[PBE] WMoTe4, sheet, +1.2% biaxial strain in its plane: mean distance to the nearest neighbour = 2.747 Å, height between the outermost atoms = 3.595 Å, shortest distance from Te to its first shell of neighbours = 2.746 Å, longest distance from Te to its first shell of neighbours = 2.750 Å
[PBEsol] GeOSe (space group P4/nmm), on the lattice of ZrOSe: mean distance to the nearest neighbour = 2.250 Å, mean distance from the Ge site to its 4 nearest neighbours = 2.040 Å
[PBEsol] Ga2AlN3 (space group Cmc21, #36), +3.6% uniaxial deformation along [010], cell otherwise fixed: mean distance to the nearest neighbour = 1.929 Å, shortest distance from N to its first shell of neighbours = 1.909 Å, longest distance from N to its first shell of neighbours = 1.982 Å
[PBEsol] PtTiGe (space group F-43m, #216), constrained to the HfPtGe lattice: mean distance to the nearest neighbour = 2.644 Å, mean distance from the Ti site to its 4 nearest neighbours = 2.644 Å
[r2SCAN] ordered Zr0.5Ti0.5SnS4 (space group C2/m, #12), -3.6% (001) biaxial strain, out-of-plane dimension fixed: mean distance to the nearest neighbour = 2.474 Å, shortest distance from Sn to its first shell of neighbours = 2.506 Å, longest distance from Sn to its first shell of neighbours = 2.579 Å
[PBE] Ga5InP6 (space group Cm, #8), +3% (001) biaxial strain, out-of-plane dimension fixed: mean distance to the nearest neighbour = 2.437 Å, shortest distance from P to its first shell of neighbours = 2.390 Å, longest distance from P to its first shell of neighbours = 2.596 Å
[PBEsol] WSeTe, sheet, +0.75% uniaxial strain along a shortest lattice vector: mean distance to the nearest neighbour = 2.592 Å, height between the outermost atoms = 3.483 Å, shortest distance from Se to its first shell of neighbours = 2.537 Å, longest distance from Se to its first shell of neighbours = 2.542 Å, transverse strain in the plane = -0.121 %
[PBEsol] K2NiF4-type Ca2SiO4 (space group I4/mmm, #139), +2% (110) biaxial strain, out-of-plane dimension fixed: mean distance to the nearest neighbour = 1.971 Å, shortest distance from Ca to its first shell of neighbours = 2.367 Å, longest distance from Ca to its first shell of neighbours = 2.576 Å
[PBE+D3(BJ)] InSb3S6 (space group R3m, #160), +6.75% shear, axes [11-20] and [1-100]: mean distance to the nearest neighbour = 2.621 Å, shortest distance from Sb to its first shell of neighbours = 2.579 Å, longest distance from Sb to its first shell of neighbours = 2.922 Å
[PBEsol] ordered Ba0.5Sr0.5ZrO3 (space group Fm-3m, #225), constrained to the BaSrTi2O6 lattice: mean distance to the nearest neighbour = 2.135 Å, mean distance from the Zr site to its 6 nearest neighbours = 1.971 Å
[PBEsol] TiAl2Ba3O8 (space group Cm, #8), +1% (001) biaxial strain, out-of-plane dimension fixed: mean distance to the nearest neighbour = 1.983 Å, shortest distance from O to its first shell of neighbours = 1.765 Å, longest distance from O to its first shell of neighbours = 2.061 Å
[PBEsol] Ba2SrSeO6 (space group R-3), on the lattice of Ba2SrWO6: mean distance to the nearest neighbour = 2.119 Å, mean distance from the Se site to its 6 nearest neighbours = 1.847 Å
[PBEsol] Mo5As4 (space group I4/m, #87), +3.38% shear, axes [100] and [001]: mean distance to the nearest neighbour = 2.508 Å, shortest distance from Mo to its first shell of neighbours = 2.477 Å, longest distance from Mo to its first shell of neighbours = 2.802 Å
[PBE] BiSb3Se2Te4, nanosheet, both in-plane lattice constants changed by +0.5%: mean distance to the nearest neighbour = 3.005 Å, height between the outermost atoms = 7.134 Å, shortest distance from Se to its first shell of neighbours = 3.025 Å, longest distance from Se to its first shell of neighbours = 3.121 Å
[PBEsol] AlTlPAs (space group Pmm2, #25), constrained to the InAlPAs lattice: mean distance to the nearest neighbour = 2.439 Å, mean distance from the Tl site to its 4 nearest neighbours = 2.596 Å
[PBEsol] FeRuS4 (space group P2/m, #10), +1.5% (010) biaxial strain, out-of-plane dimension fixed: mean distance to the nearest neighbour = 2.262 Å, shortest distance from Fe to its first shell of neighbours = 2.243 Å, longest distance from Fe to its first shell of neighbours = 2.261 Å
[PBE] Ti3HfCN3 (space group R3m), +2% biaxial strain in the (0001) plane, other dimensions held: mean distance to the nearest neighbour = 2.191 Å, shortest distance from C to its first shell of neighbours = 2.190 Å, longest distance from C to its first shell of neighbours = 2.260 Å
[PBE] ordered In0.75Al0.25N (space group Pm, #6), constrained to the Ga3AlN4 lattice: mean distance to the nearest neighbour = 1.888 Å, mean distance from the In site to its 4 nearest neighbours = 2.015 Å
[PBEsol] WMo2TaAs6 (space group Cm, #8), +3% uniaxial deformation along [010], cell otherwise fixed: mean distance to the nearest neighbour = 2.542 Å, shortest distance from W to its first shell of neighbours = 2.531 Å, longest distance from W to its first shell of neighbours = 2.582 Å
[PBE] Pd2KO3 (space group R-3m, #166), +1% (0001) biaxial strain, out-of-plane dimension fixed: mean distance to the nearest neighbour = 2.170 Å, shortest distance from K to its first shell of neighbours = 2.712 Å, longest distance from K to its first shell of neighbours = 2.851 Å
[PBE] rock-salt HfN (remark: doubtful): mean distance to the nearest neighbour = 2.267 Å
[PBEsol] FeZnPBr, nanosheet (remark: not the ground state): mean distance to the nearest neighbour = 2.369 Å, height between the outermost atoms = 3.274 Å, lattice constant a = 3.454 Å, lattice constant b = 3.912 Å, mean distance from the Zn site to its 8 nearest neighbours = 2.553 Å
[PBEsol] AgBr, nanosheet: mean distance to the nearest neighbour = 2.726 Å, height between the outermost atoms = 3.498 Å, lattice constant a = 4.182 Å, mean distance from the Br site to its 4 nearest neighbours = 2.726 Å
[r2SCAN] WN (space group P63mc, #186), +3% shear, axes [0001] and [1-100]: mean distance to the nearest neighbour = 1.998 Å, shortest distance from N to its first shell of neighbours = 1.998 Å, longest distance from N to its first shell of neighbours = 2.092 Å
[PBE] WO3 (space group P4/nmm), +1.5% shear strain between [001] and [110]: mean distance to the nearest neighbour = 1.841 Å, longest distance from W to its first shell of neighbours = 1.914 Å
[PBEsol] ordered W0.5Mo0.5Co3 (space group P-6m2, #187), +5.4% shear, axes [1-100] and [0001]: mean distance to the nearest neighbour = 2.422 Å, shortest distance from W to its first shell of neighbours = 2.457 Å, longest distance from W to its first shell of neighbours = 2.584 Å
[PBEsol] orthorhombic LaScO3 (space group Pnma), +4.5% uniaxial strain along [100], other dimensions held: mean distance to the nearest neighbour = 2.168 Å, shortest distance from O to its first shell of neighbours = 2.105 Å, longest distance from O to its first shell of neighbours = 2.524 Å
[PBEsol] CdZn2Ga2O6 (space group R3m), on the lattice of CdZn2In2O6: mean distance to the nearest neighbour = 2.063 Å, mean distance from the Ga site to its first shell of neighbours = 2.110 Å
[PBE] antifluorite Mg2Sn (space group Fm-3m), +1.5% shear strain between [001] and [110]: mean distance to the nearest neighbour = 2.936 Å, shortest distance from Mg to its first shell of neighbours = 2.936 Å, longest distance from Mg to its first shell of neighbours = 2.962 Å
[PBE] V6OsGe (space group Pm-3), +3% uniaxial strain along [110], other dimensions held: mean distance to the nearest neighbour = 2.449 Å, shortest distance from Ge to its first shell of neighbours = 2.687 Å, longest distance from Ge to its first shell of neighbours = 2.741 Å
[r2SCAN] La2TiO5 (space group Pnma), +2% biaxial strain in the (010) plane, other dimensions held: mean distance to the nearest neighbour = 2.091 Å, shortest distance from Ti to its first shell of neighbours = 1.792 Å, longest distance from Ti to its first shell of neighbours = 2.036 Å
[PBEsol] Au3Cu3Sn2 (space group Amm2), +4.5% uniaxial strain along [100], other dimensions held: mean distance to the nearest neighbour = 2.685 Å, shortest distance from Sn to its first shell of neighbours = 2.763 Å, longest distance from Sn to its first shell of neighbours = 3.128 Å